DFT results

methylated amorphous SiO2 as a model for SiOCH, with 2.8 Si–CH3 nm⁻² and 1.4 OH nm⁻², reaction OH* + CF3C2H4SH → C3H4F3S* + H2O, cell footprint 1.45 nm² | r2SCAN+rVV10 (remark: one patch of a glass that a learned potential made; the slab may have a lower form) | interatomic distance across the newly formed Si–S bond in the relaxed product 2.11 Å